Simulation summary

HfTiPt2Se8, Nb substituting for Pt (site 1 of 2) in a sheet, 1 in 4 by HSE06 hybrid DFT -> E_vac − E_CBM 4.61 eV
MgPb2Se3(10-10) slab (P-3m1), thickness t = 10.8 Å by GGA-PBEsol -> E_vac − E_CBM 3.86 eV
Cd6S2Se3Te(10-10) slab (P31m), thickness t = 19.3 Å by rSCAN -> E_vac − E_CBM 4.42 eV
YMoN3 (Ama2), (100) surface, 3.7 Å film by r2SCAN meta-GGA -> E_vac − E_CBM 2.87 eV
CsIF(110) slab (I4/mmm), thickness t = 12.3 Å by r2SCAN meta-GGA -> E_vac − E_CBM 3.01 eV
SnSeTe (C2/m), (110) surface, 3.8 Å film by TM -> E_vac − E_CBM 4.53 eV
Rb2CaZn2Se4(010) slab (C2/m), thickness t = 8.2 Å by r2SCAN meta-GGA -> E_vac − E_CBM 2.54 eV
SrReO3(110) slab (C2/m), thickness t = 15.6 Å by DFT-LDA -> E_vac − E_CBM 3.15 eV
Ag2ZnF5 (Cmcm), (110) surface, 8.0 Å film by r2SCAN meta-GGA -> E_vac − E_CBM 6.84 eV
Ga5As2Sb3 (I-4m2), (100) surface, 8.4 Å film by GGA-PBEsol -> E_vac − E_CBM 4.09 eV
Pb2SnS3(110) slab (Pmmn), thickness t = 11.7 Å by GGA-PBEsol -> E_vac − E_CBM 3.59 eV
AgCo2NiF8, slab model of the (010) surface, ~10 Å thick, indexed on the ordered crystal's axes by HISS (remark: not the ground state) -> E_vac − E_CBM 7.07 eV
BiSbSeTe2, two-dimensional crystal by GGA-PBEsol (remark: doubtful) -> E_vac − E_CBM 4.47 eV
GeSi5(010) slab (P21/m), slab thickness 3.9 Å, H-passivated by r2SCAN+rVV10 -> E_vac − E_CBM 2.82 eV
AmCl3(0001) slab (P63/m), thickness t = 8.2 Å by HSE03 (remark: doubtful) -> E_vac − E_CBM 5.51 eV
CaBi2F8 (I4/mmm), (101) surface, 10.0 Å film by PBEsol+D3(BJ) -> E_vac − E_CBM 3.49 eV
HfZrS2Se2, substitutional Te impurity at the S site (TeS) (next to 2 Hf and 1 Zr) in a sheet, 1 out of 12 by r2SCAN meta-GGA (remark: doubtful) -> E_vac − E_CBM 5.02 eV
Sr2Sb2Te(101) slab (I4/mmm), thickness t = 8.3 Å by MS0 -> E_vac − E_CBM 2.52 eV
YMoO3(001) slab (Pnma), thickness t = 10.4 Å by HISS (remark: not the ground state) -> E_vac − E_CBM 1.93 eV
SrPbSe2(110) slab (P4/mmm), thickness t = 9.2 Å by HISS+SOC -> E_vac − E_CBM 3.92 eV
B3N2P(100) slab (I-4m2), thickness t = 5.5 Å by HSE06 hybrid DFT -> E_vac − E_CBM 3.99 eV
MgSn2As2 (R-3m), (11-20) surface, 4.0 Å film by HSE06 hybrid DFT (remark: doubtful: this k-mesh is coarse for a metal) -> E_vac − E_CBM 4.34 eV
SrO2 (Immm), (100) surface, 18.9 Å film by HSE06 hybrid DFT -> E_vac − E_CBM 0.81 eV
Ca2NCl(11-20) slab (P63/mmc), thickness t = 3.6 Å by GGA-PBEsol -> E_vac − E_CBM 1.62 eV